AlSiCN (#156), +1.2% biaxial strain in the (0001) plane / HSE06 hybrid DFT / calculated band gap 4.61 eV
SnPbC3Si3 (Pm) / HSE12s / calculated band gap 0.00 eV
NaTbO₂ (#141), -0.5% biaxial strain in the (001) plane / r2SCAN meta-GGA / calculated band gap 1.28 eV
In₃AlAs₄ (#215) / HSE06 hybrid DFT / calculated band gap 1.03 eV
CeAgO (#129) / GGA-PBEsol / calculated band gap 0.00 eV
Ba2Ag2SeTeF2 (P4mm), +3% biaxial strain in the (100) plane / HSE06 hybrid DFT / calculated band gap 1.91 eV
CaCd₂ZnSe₄ (#160), at 4 GPa / HSE06 hybrid DFT / calculated band gap 1.87 eV
AgZnAsO4 (I-4), -0.75% biaxial strain in the (001) plane / r2SCAN meta-GGA (remark: doubtful: two programs disagree under PBEsol) / calculated band gap 1.47 eV